{"compound": "MnAl5", "space_group": "P6322", "method": "PET-OMat-S (machine-learned potential)", "shear modulus (Hill average) [GPa]": 64.25, "Young's modulus (Hill average) [GPa]": 158.3, "elastic constant C11 [GPa]": 179.5, "elastic constant C12 [GPa]": 52.96, "elastic constant C13 [GPa]": 57.37, "elastic constant C33 [GPa]": 192.8}
{"compound": "Ta", "space_group": "Im-3m", "system": "Y substituting for Ta, 1.85% Y", "method": "MS-PBEl", "density of states within about 0.4 eV of the Fermi level [states/eV per atom]": 1.295}
{"compound": "Sr5Ge2Si", "space_group": "I4/mcm", "system": "neutral Ge vacancy, 32-atom cell, from the pure elements", "method": "HSE", "remark": "doubtful: it includes the strain energy of another functional's geometry", "formation energy [eV]": 1.86}
{"compound": "L12 VPd3", "system": "Pb incorporated on the vanadium sublattice, with 12.5% lead", "method": "GGA-PBEsol", "remark": "not the ground state", "lattice constant a [Å]": 3.863, "mean distance from the doped site to its 12 nearest neighbours [Å]": 2.820, "change in volume per atom [%]": 1.998}
{"compound": "Nb5Ru6Pt", "space_group": "Immm", "system": "(001) surface, 6.3 Å film", "method": "HSE", "work function [eV]": 4.74}
{"compound": "(110)-oriented chalcopyrite BeGeAs2 surface", "system": "film thickness 11.4 Å", "method": "DFT-LDA", "electron affinity [eV]": 4.79}
{"compound": "(100)-oriented B19′ NiTi surface", "system": "film thickness 5.6 Å", "method": "GGA-PBEsol", "density of states within about 0.2 eV of the Fermi level [states/eV per atom]": 1.135}
{"compound": "InGa6P2As5", "space_group": "Imm2", "system": "Ge incorporated on the Ga sublattice (site 5 of 6), 1 out of 12", "method": "HSE", "remark": "doubtful: it includes the strain energy of another functional's geometry", "substitution energy [eV]": 1.79}
{"compound": "(110)-oriented MgYPdAg surface", "space_group": "F-43m", "system": "film thickness 21.6 Å", "method": "DFT-LDA", "calculated band gap [eV]": 0.00}
{"compound": "Al3As2Sb", "space_group": "Pm", "system": "neutral vacant Sb site (site 1 of 2), 48 atoms/cell", "method": "r²SCAN", "net spin moment of the cell [μB]": 1, "largest spin moment on one atom [μB]": 0.190}
{"compound": "Mo2V2S3Te5", "space_group": "P3m1", "system": "neutral V-on-Te antisite (site 5 of 5), 36-atom cell", "method": "rVV10", "density of states within about 0.4 eV of the Fermi level [states/eV per atom]": 0.422, "spin polarisation near the Fermi level [%]": -5.52, "net spin moment of the cell [μB]": 2.75, "largest spin moment on one atom [μB]": 0.886}
{"compound": "PtNi3GeSi3", "space_group": "R3", "system": "Co incorporated on the Pt sublattice, 1 out of 4", "method": "r²SCAN", "density of states within about 0.4 eV of the Fermi level [states/eV per atom]": 0.357}
{"compound": "Ca3AsP2", "space_group": "P-62m", "system": "neutral antisite Ca on the As sublattice, 36 atoms/cell", "method": "AM05", "remark": "doubtful", "net spin moment of the cell [μB]": 0.002, "largest spin moment on one atom [μB]": 0.000}
{"compound": "ScZrCoGe2", "space_group": "C2/m", "system": "neutral Zr interstitial, 30-atom cell", "method": "r2SCAN+rVV10", "density of states within about 0.4 eV of the Fermi level [states/eV per atom]": 0.529}
{"compound": "KBaTa2O6", "space_group": "Fm-3m", "system": "neutral interstitial N atom, 30-atom cell, chemical potentials of the pure elements", "method": "SG4", "remark": "doubtful: it includes the strain energy of another functional's geometry", "formation energy [eV]": 3.01}
{"compound": "PbB4O7", "space_group": "Pmn21", "system": "In incorporated on the Pb sublattice, 1 out of 4", "method": "N12", "calculated widest gap near the Fermi level [eV]": 2.566, "calculated gap between filled and empty levels [eV]": 0.000}
{"compound": "(100)-oriented WPt2Ni2 surface", "space_group": "C2/m", "system": "film thickness 9.0 Å", "method": "HSE", "density of states within about 0.2 eV of the Fermi level [states/eV per atom]": 0.546}
{"compound": "Zr2Ta3C5", "space_group": "I4/mmm", "system": "neutral vacant C site (next to 6 Ta), 50-atom cell, chemical potentials of the pure elements", "method": "r²SCAN", "formation energy [eV]": 0.59}
{"compound": "Pt3B2", "space_group": "R-3c", "system": "N incorporated on the B sublattice, 1 out of 16", "method": "r2SCAN+rVV10+SOC", "substitution energy [eV]": 3.96}
{"compound": "La4NiPd3Zn2", "space_group": "Cm", "method": "GGA-PBEsol", "volume [Å³/atom]": 21.5}
{"compound": "Sc5Co2As", "space_group": "Fmmm", "system": "P incorporated on the As sublattice, 1 out of 4", "method": "r²SCAN", "substitution energy [eV]": -0.06}
{"compound": "(100)-oriented Sr2ZnSb2 surface", "space_group": "Cmc21", "system": "film thickness 9.2 Å", "method": "GGA-PBEsol", "surface energy [J/m2]": 0.76}
{"compound": "Mn", "space_group": "Fm-3m", "system": "substitutional Fe, 1 out of 27", "method": "r²SCAN", "substitution energy [eV]": 0.70}
{"compound": "FePt5Zn4", "space_group": "P4/mmm", "method": "HISS", "net magnetic moment [μB/atom]": 0.39}